Calculated properties

orthorhombic barium zinc phosphide Ba₅Zn₄₄P₁₀ (space group Cmmm) was studied in DFT (r2SCAN), where its E_f equals -0.31 eV/atom.